DFT results

Formula	Space group	Functional	Result
Mg2SiO4	Cmc2_1	r²SCAN	rms displacement at 298 K (O, a) 0.065 Å; rms displacement at 298 K (O, b) 0.063 Å; rms displacement at 298 K (O, c) 0.063 Å
RuGaBiO6	P4_2nm	r²SCAN	rms displacement at 298 K (Bi, c) 0.051 Å; rms displacement at 298 K (Bi, perpendicular to c) 0.061 Å; rms displacement at 298 K (Ga, c) 0.055 Å; rms displacement at 298 K (Ga, perpendicular to c) 0.068 Å; rms displacement at 298 K (Ru, c) 0.047 Å; rms displacement at 298 K (Ru, perpendicular to c) 0.053 Å
In2CuAgSe4	I-4	r2SCAN+rVV10	rms displacement at 298 K (Ag, c) 0.171 Å; rms displacement at 298 K (Ag, perpendicular to c) 0.180 Å; rms displacement at 298 K (Cu, c) 0.152 Å; rms displacement at 298 K (Cu, perpendicular to c) 0.154 Å; rms displacement at 298 K (In, c) 0.120 Å; rms displacement at 298 K (In, perpendicular to c) 0.124 Å
Mg(VO)2(PO4)2	P21/c	r2SCAN+U	rms displacement at 298 K (Mg, a) 0.081 Å; rms displacement at 298 K (Mg, b) 0.073 Å; rms displacement at 298 K (Mg, c) 0.084 Å; rms displacement at 298 K (V, a) 0.061 Å; rms displacement at 298 K (V, b) 0.063 Å; rms displacement at 298 K (V, c) 0.067 Å
AlTi2C	R3m	r²SCAN	rms displacement at 298 K (Ti, c) 0.055 Å; rms displacement at 298 K (Ti, perpendicular to c) 0.055 Å; rms displacement at 298 K (Al, c) 0.066 Å; rms displacement at 298 K (Al, perpendicular to c) 0.097 Å; rms displacement at 298 K (C, c) 0.068 Å; rms displacement at 298 K (C, perpendicular to c) 0.059 Å
AgYBaTe2Se	Cmcm	r2SCAN+rVV10	rms displacement at 298 K (Ag, a) 0.138 Å; rms displacement at 298 K (Ag, b) 0.129 Å; rms displacement at 298 K (Ag, c) 0.123 Å; rms displacement at 298 K (Ba, a) 0.100 Å; rms displacement at 298 K (Ba, b) 0.113 Å; rms displacement at 298 K (Ba, c) 0.112 Å
SmTaO4	P2/c	r²SCAN	rms displacement at 298 K (Sm, a) 0.061 Å; rms displacement at 298 K (Sm, b) 0.062 Å; rms displacement at 298 K (Sm, c) 0.061 Å; rms displacement at 298 K (Ta, a) 0.057 Å; rms displacement at 298 K (Ta, b) 0.059 Å; rms displacement at 298 K (Ta, c) 0.052 Å
tetragonal CoMg2H5	-	r²SCAN	rms displacement at 298 K (Mg, c) 0.095 Å; rms displacement at 298 K (Mg, perpendicular to c) 0.092 Å; rms displacement at 298 K (Co, c) 0.069 Å; rms displacement at 298 K (Co, perpendicular to c) 0.068 Å; rms displacement at 298 K (H, c) 0.181 Å; rms displacement at 298 K (H, perpendicular to c) 0.149 Å
Sc3AuO6	P-1	r²SCAN	rms displacement at 298 K (O, a) 0.075 Å; rms displacement at 298 K (O, b) 0.070 Å; rms displacement at 298 K (O, c) 0.078 Å
SrCaZnSbP	Cmc21	r2SCAN+rVV10	rms displacement at 298 K (Sr, a) 0.105 Å; rms displacement at 298 K (Sr, b) 0.109 Å; rms displacement at 298 K (Sr, c) 0.095 Å; rms displacement at 298 K (Ca, a) 0.104 Å; rms displacement at 298 K (Ca, b) 0.095 Å; rms displacement at 298 K (Ca, c) 0.148 Å
DyNi(SO4)(OH)3	Pnma	r2SCAN+U	rms displacement at 298 K (Dy, a) 0.068 Å; rms displacement at 298 K (Dy, b) 0.108 Å; rms displacement at 298 K (Dy, c) 0.078 Å; rms displacement at 298 K (Ni, a) 0.079 Å; rms displacement at 298 K (Ni, b) 0.072 Å; rms displacement at 298 K (Ni, c) 0.077 Å
BiLaSe3	P2_1/m	r2SCAN+rVV10	rms displacement at 298 K (Se, a) 0.107 Å; rms displacement at 298 K (Se, b) 0.098 Å; rms displacement at 298 K (Se, c) 0.108 Å